Calculated properties

According to r2SCAN meta-GGA, Hf2MnRu (space group P4/mmm, no. 123) has a density ρ of 12.5 g/cm3.

At the r2SCAN meta-GGA level, Ga2Sn2S5 (space group Pna21) shows an electron mass parallel to the b-axis of 0.37 m_0, an effective electron mass in the c direction of 0.49 m_0 and an electron effective mass along [100] of 3.0 m_0.